{"compound": "orthorhombic MgHgTe₂", "space_group": "Pmn2₁, no. 31", "method": "DFT (PBEsol)", "harmonic average of the effective mass of holes over crystal directions [m_e]": 0.401, "Hill-averaged shear modulus G_H [GPa]": 12.66, "Young's modulus E in the Hill approximation [GPa]": 34.24, "Voigt-Reuss-Hill Poisson ratio ν_VRH": 0.352, "polycrystalline longitudinal sound velocity [km s⁻¹]": 3.073}